{"compound": "MgCN₂", "space_group": "R-3m", "method": "r²SCAN+rVV10", "average electron effective mass [m₀]": 0.94}
{"compound": "Cs2KGaF6", "space_group": "Fm-3m", "method": "hybrid DFT (HSE06)", "computed VBM–CBM gap [eV]": 8.49}
{"compound": "SnGe₂Te₃", "space_group": "P2₁/m", "method": "r²SCAN+rVV10", "volume [Å³/atom]": 30.2}
{"compound": "InPbSb", "space_group": "P63mc", "system": "+1.5% biaxial strain in the (0001) plane", "method": "DFT (PBEsol)", "remark": "doubtful", "near-Fermi-level density of states (DOS, window half-width ≈ 0.2 eV) [states/eV per atom]": 0.422}
{"compound": "Al₄ZrTi", "space_group": "F-43m", "method": "PET-OMAD-S (machine-learned potential)", "E_form [eV atom⁻¹]": -0.43}
{"compound": "Cu₆GdLaCa", "space_group": "P6/mmm", "method": "DFT (r2SCAN)", "volume [Å³/atom]": 19.5}
{"compound": "SrMnInP", "space_group": "P4/nmm", "method": "DFT (r2SCAN)", "volume [Å³/atom]": 25.1}
{"compound": "PdBa₂S", "space_group": "Fd-3m", "method": "PET-OMat-S (machine-learned potential)", "transverse wave speed cT in a polycrystalline solid [km s⁻¹]": 1.882, "Debye temperature (elastic) [K]": 191.3}
{"compound": "CsCl-type GaRu", "system": "+1.5% biaxial strain in the (001) plane, other dimensions held", "method": "TM", "computed VBM–CBM gap [eV]": 0.00}
{"compound": "IrMn₂Cr", "space_group": "Fm-3m", "method": "PET-OMat-S (machine-learned potential)", "remark": "doubtful: the cell is unstable against strain in DFT", "aggregate compressional wave velocity VP [km s⁻¹]": 5.040, "transverse wave speed cT in a polycrystalline solid [km s⁻¹]": 2.485, "Debye temperature (elastic) [K]": 349.7}
{"compound": "C₄H₆I₂N₂Zn", "space_group": "Cmcm", "system": "at 8 GPa", "method": "HSE06+D3(BJ)", "remark": "without LO-TO splitting", "maximum zone-center phonon frequency (no LO-TO splitting) [cm⁻¹]": 3322}
{"compound": "C₈H₆N₂O₂S₄", "space_group": "P-1", "method": "r²SCANh", "computed direct band gap [eV]": 1.957}